crystal & system & functional & remark & forward activation barrier starting from the adsorbed reactant [eV] & energy of the transition state relative to the isolated reactants [eV] & reverse activation barrier relative to the adsorbed products [eV] \\
\hline
α-cristobalite SiO$_2$(101) with 4.9 ≡Si-OH per nm² (one OH per surface Si bearing it) & etch step (*CH2)SiF2(CH3) + HF(g) + H2O(g) → *CH3 + H2O(g) + SiF3(CH3)(g) (HF breaking the last Si-C back bond, with H2O as the proton's relay), 1.63 nm² cell & ωB97M-V//r2SCAN+rVV10 with a CCSD(T) cluster correction & r2SCAN+rVV10 missed its lab check on barriers & 2.19 & 1.05 & 3.21 \\